Computed values

crystal, space group, case, method, remark, result
HfSiO4, I41/amd, N on O's site next to interstitial H, HSE, -, metastable transition level above valence band (+5/+4) 0.46 eV; metastable transition level below conduction band (+5/+4) 6.78 eV; metastable transition level above valence band (+4/+3) 0.88 eV; metastable transition level below conduction band (+4/+3) 6.36 eV; metastable transition level above valence band (+3/+2) 0.16 eV; metastable transition level below conduction band (+3/+2) 7.08 eV
PbTi3O7, P21/m, -, r2SCAN with HSE06 band edges, -, p type limit above valence band 0.85 eV; n type limit below conduction band 0.48 eV
BaNiO2, Cmcm, interstitial O, HSE, -, transition level above valence band (-1/-2) 1.31 eV; transition level below conduction band (-1/-2) 1.37 eV
beta-gallium oxide, No. 12, S–Hf defect pair (S_O–Hf_Ga), HSE, Hf_Ga–S_O(+5) may not be converged; the host may rearrange around Hf_Ga–S_O(+5), net spin moment (charge +5) 0 μB
TbNi₄Au(100), No. 216, "terminated by a half-occupied layer of Au, with 2 Ni beneath", r²SCAN, -, tensile surface stress averaged over directions 1.2 N/m
3R-silver aluminate, -, "vacancy on the Ag sublattice, in equilibrium with the host's decomposition products", r2SCAN with HSE06 band edges, -, formation energy with Fermi level at valence band top (charge 0) 2.08 eV; formation energy with Fermi level at valence band top (charge -1) 2.23 eV
Cu₂SiTe₃, No. 9, antisite Te on the Si sublattice, r2SCAN+rVV10 with HSE06 band edges, further charges may be stable, unpaired electrons (charge 0) 0.00; unpaired electrons (charge -1) 1
C₇H₇LaN₂O₈(11-2), No. 2, "terminated by H (out of H₂O₂), with HO (out of H₂O), H (out of H₂O), H, HO₂ (out of H₂O₂) and H beneath, from the bulk band edges", r2SCAN+rVV10, -, electron affinity 3.59 eV
ordered Ge₀.₅Si₀.₅O₂, No. 152, P substitutional on Si, r2SCAN with HSE06 band edges, -, zero phonon line (hole capture at charge -1) 5.25 eV; relaxation energy (hole capture at charge -1) 2.85 eV; mean phonon energy (hole capture at charge -1) 50 meV; classical barrier to nonradiative capture (hole capture at charge -1) 0.50 eV; emission peak if radiative (hole capture at charge -1) 2.40 eV; emission width at 300 K (hole capture at charge -1) 1.03 eV
Zn₃MnSe₄(001), No. 121, "terminated by a half-occupied layer of Zn, with 2 Se beneath", r²SCAN, -, outer atoms move out from slab middle (Zn) -1.25 Å
CrVO4-type indium phosphate, No. 63, "N substitutional on O, 8g site at (0.24, 0.47, 0.25), under growth conditions most favorable to the defect", r2SCAN with HSE06 band edges, -, formation energy with Fermi level in mid gap 2.36 eV
diamond (carbon), -, S–Al defect pair (S_C–Al_C), HSE, -, binding energy (positive if they attract) (Al_C(-1) + S_C(+2) → Al_C–S_C(+1)) 2.57 eV; binding energy (positive if they attract) (Al_C(-1) + S_C(+1) → Al_C–S_C(0)) 1.08 eV; binding energy (positive if they attract) (Al_C(-1) + S_C(0) → Al_C–S_C(-1)) 0.37 eV
HfSe₃ (hafnium triselenide), No. 11, "Br substitutional on Se, at (0.74, 0.25, 0.45), Wyckoff 2e, for the growth condition that minimizes the defect's E_f", r2SCAN+rVV10 with HSE06 band edges, -, formation energy with Fermi level at valence band top (charge +1) 0.42 eV; formation energy with Fermi level at valence band top (charge 0) 1.33 eV
RuIr₂(10-10), No. 164, "terminated by a half-occupied layer of Ru, with Ir beneath", r²SCAN, -, work function 4.99 eV
CsHg(001), No. 2, "Hg-terminated, with Cs beneath", r²SCAN, -, outer atoms move out from slab middle (Hg) -0.31 Å
Zn₂AlO₂N(010), No. 36, "AlN-terminated, with Zn₂O₂ beneath, from the bulk band edges", r²SCAN, -, ionization potential 6.26 eV